First-principles data

We ran r2SCAN on ordered Sr$_{0.375}$Ca$_{0.625}$ (No. 166) and found that its unit-cell edge length a is 4.073 angstrom and its c lattice constant is 79.92 angstrom.
When a neutral As interstitial in RuPdAs (F-43m) (48-atom cell) is calculated with HSE06, the electronic DOS in a window of about ±0.4 eV centered on the Fermi energy is 0.292 states/eV per atom.